Simulation summary

| Formula | Symmetry | Case | Method | Remark | Total magnetic moment per cell [μB] | Maximum spin magnetic moment on a single atom [μB] |
|---|---|---|---|---|---|---|
| KCrS2 | R3m | neutral S vacancy (site 2 of 2), 28-atom cell | DFT (r2SCAN) | - | 23 | 3.305 |
| zinc molybdate | - | B substituting for Zn in a sheet, substitution level 1/6 | DFT-PBEsol | doubtful: the cell isn't fully relaxed | 1 | 0.225 |